Simulation summary

According to harmonic transition-state theory on optB88-vdW//rev-vdW-DF2, the bond-breaking step HCHO* → CH2* + O* on chlorine-precovered molybdenum (110), 8.9 Cl nm⁻² (surface cell area 1.12 nm²) (remark: the same calculation in rev-vdW-DF2 missed its lab check on clean surfaces' barriers; the layer rearranges into a higher form than its reference, and a lower one may exist; any barrier to entering the layer is left out) has a log₁₀ of the reaction probability per gas-surface collision at 300 °C, without blocking by the layer of -4.0.
At the harmonic transition-state theory on r2SCAN+rVV10//rev-vdW-DF2 level, the reaction Ru(tmm)(CO)3* → Ru(CH2C(CH)CH2)(CO)3* + H* on Ru(10-15) precovered with 11.8 H per nm² (1.69 nm² cell, tmm: trimethylenemethane) (remark: the same calculation in rev-vdW-DF2 missed its lab check on clean surfaces' barriers; may be too fast, as any rise to the separated fragments isn't counted) shows a log₁₀ of the reaction probability per gas-surface collision at 300 °C, without blocking by the layer of 0.0.